Simulation summary

Within r²SCAN+rVV10, LiInSe2 (#33) (biaxially strained by -2% in the (010) plane) is found to have an effective mass of electrons of 0.25 m₀.
NbS2Cl2 (C2/m) (-1.6% uniaxial strain along [100]) was studied in DFT-LDA, where its strain energy equals 1.159 meV per atom and its uniaxial stress σ (positive in tension) equals -1.205 GPa.